First-principles data

LAK on r2SCAN geometries gives an In atom (bonded to 6 O at 2.06 to 2.23 Å) in indium gallium oxide (amorphous, 2 In per 1 Ga) (non-defective cell, melt-quench realization 3) (remark: such values missed their lab check, which had only other elements; a learned potential made the glass) a ¹¹⁵In NQCC (C_Q) of -167 MHz.